Computed values

vanadium disilicide [P6222], C40-type, sheared along [01-10] on the (0001) plane, remaining stresses relaxed to zero / PBEsol / true shear stress (at 21% shear strain): 23.4 GPa / true shear stress (at 22.8% shear strain): 22.6 GPa / true shear stress (at 24.5% shear strain): 19.2 GPa
CoAl [Pm-3m], in shear on (123) along [-1-11], other stresses relaxed / RPBE / true shear stress (at 1.4% shear strain): 1.13 GPa / true shear stress (at 3.5% shear strain): 2.62 GPa / true shear stress (at 7% shear strain): 4.77 GPa / true shear stress (at 10.5% shear strain): 6.61 GPa / true shear stress (at 14% shear strain): 8.17 GPa / true shear stress (at 17.5% shear strain): 9.25 GPa
TaN [P-62m], ε-phase structure, in shear on (11-20) along [0001], other stresses relaxed / PBEsol / true shear stress (at 1.4% shear strain): 2.84 GPa / true shear stress (at 3.5% shear strain): 7.07 GPa / true shear stress (at 7% shear strain): 13.8 GPa / true shear stress (at 10.5% shear strain): 19.7 GPa / true shear stress (at 14% shear strain): 24.5 GPa / true shear stress (at 17.5% shear strain): 26.7 GPa
ruthenium monosilicide [Pm-3m], (110)[001] shear with a fixed superimposed hydrostatic pressure of 8 GPa, other stresses relaxed to their hydrostatic values, stress and strain in excess of the hydrostatic preload / PBEsol / true shear stress (at 1.4% shear strain): 1.28 GPa / true shear stress (at 3.5% shear strain): 3.46 GPa / true shear stress (at 7% shear strain): 7.48 GPa / true shear stress (at 10.5% shear strain): 11.3 GPa
ZrN [Fm-3m], under a constant hydrostatic tension of 2 GPa, in shear on (110) along [1-10], other stresses relaxed, stress and strain counted from the hydrostatic state / RPBE (remark: past the first instability in r2SCAN) / true shear stress (at 14% shear strain): 20.6 GPa / true shear stress (at 17.5% shear strain): 21.1 GPa / true shear stress (at 21% shear strain): 20.6 GPa
cadmium telluride [F-43m], under (111)[-1-12] shear, all other stress components relaxed / PBEsol / true shear stress (at 1.4% shear strain): 0.15 GPa / true shear stress (at 3.5% shear strain): 0.39 GPa / true shear stress (at 7% shear strain): 0.82 GPa / true shear stress (at 10.5% shear strain): 1.28 GPa / true shear stress (at 14% shear strain): 1.77 GPa / true shear stress (at 17.5% shear strain): 2.27 GPa
NiAl [Pm-3m], under a constant hydrostatic tension of 2 GPa, in shear on (110) along [001], other stresses relaxed, stress and strain counted from the hydrostatic state / r2SCAN / true shear stress (at 1.4% shear strain): 1.79 GPa / true shear stress (at 3.5% shear strain): 4.45 GPa / true shear stress (at 7% shear strain): 8.66 GPa / true shear stress (at 10.5% shear strain): 12.3 GPa / true shear stress (at 14% shear strain): 15.1 GPa / true shear stress (at 17.5% shear strain): 16.8 GPa
Cu6Sn5 [C2/c], η′-phase structure, axes b < c < a, β = 98°, in shear on (110) along [1-10], other stresses relaxed / RPBE / true shear stress (at 1.4% shear strain): 0.44 GPa / true shear stress (at 3.5% shear strain): 1.11 GPa / true shear stress (at 7% shear strain): 2.18 GPa / true shear stress (at 10.5% shear strain): 3.12 GPa / true shear stress (at 14% shear strain): 3.83 GPa / true shear stress (at 17.5% shear strain): 4.13 GPa
BeTe [F-43m], in shear on (111) along [1-10], other stresses relaxed / RPBE / true shear stress (at 1.4% shear strain): 0.47 GPa / true shear stress (at 3.5% shear strain): 1.17 GPa / true shear stress (at 7% shear strain): 2.30 GPa / true shear stress (at 10.5% shear strain): 3.35 GPa / true shear stress (at 14% shear strain): 4.29 GPa / true shear stress (at 17.5% shear strain): 5.10 GPa
gallium phosphide [F-43m], under (111)[11-2] shear, all other stress components relaxed / r2SCAN / true shear stress (at 21% shear strain): 6.90 GPa / true shear stress (at 24.5% shear strain): 7.47 GPa / true shear stress (at 28% shear strain): 7.86 GPa / true shear stress (at 31.5% shear strain): 8.08 GPa / true shear stress (at 35% shear strain): 8.23 GPa / true shear stress (at 38.5% shear strain): 8.32 GPa
Ti2AlN [P63/mmc], MAX phase, relaxed shear along [2-1-10] on (0001) / r2SCAN / true shear stress (at 1.4% shear strain): 1.93 GPa / true shear stress (at 3.5% shear strain): 4.77 GPa / true shear stress (at 7% shear strain): 9.05 GPa / true shear stress (at 10.5% shear strain): 12.4 GPa / true shear stress (at 12.2% shear strain): 13.5 GPa / true shear stress (at 14% shear strain): 14.3 GPa
SrF2 [Fm-3m], fluorite-type structure, in shear on (001) along [110], other stresses relaxed / RPBE / true shear stress (at 21% shear strain): 3.55 GPa
magnesium aluminate [Fd-3m], spinel structure, shear on (111) along [11-2], other stresses relaxed / r2SCAN (remark: past the first instability in r2SCAN) / true shear stress (at 52.5% shear strain): 23.6 GPa
LiF [Fm-3m], in shear on (111) along [11-2], other stresses relaxed / RPBE (remark: past the first instability in r2SCAN) / true shear stress (at 21% shear strain): 5.53 GPa / true shear stress (at 24.5% shear strain): 6.01 GPa / true shear stress (at 28% shear strain): 6.36 GPa / true shear stress (at 31.5% shear strain): 6.54 GPa / true shear stress (at 35% shear strain): 6.62 GPa / true shear stress (at 38.5% shear strain): 6.57 GPa
copper dialuminide [I4/mcm], C16-type, sheared along [001] on the (110) plane, remaining stresses relaxed to zero / r2SCAN (remark: the structure may change to another form before the highest stress; past the first instability in r2SCAN) / true shear stress (at 25.4% shear strain): 7.79 GPa / true shear stress (at 26.2% shear strain): 7.87 GPa / true shear stress (at 28% shear strain): 8.23 GPa / true shear stress (at 31.5% shear strain): 8.85 GPa / true shear stress (at 35% shear strain): 9.05 GPa / true shear stress (at 36.8% shear strain): 8.98 GPa
germanium telluride [R3m], polar rhombohedral structure, shear on the (0001) plane along [-12-10], other stress components relaxed / r2SCAN / true shear stress (at 1.4% shear strain): 0.26 GPa / true shear stress (at 3.5% shear strain): 0.59 GPa / true shear stress (at 4.4% shear strain): 0.71 GPa / true shear stress (at 5.2% shear strain): 0.78 GPa / true shear stress (at 5.7% shear strain): 0.79 GPa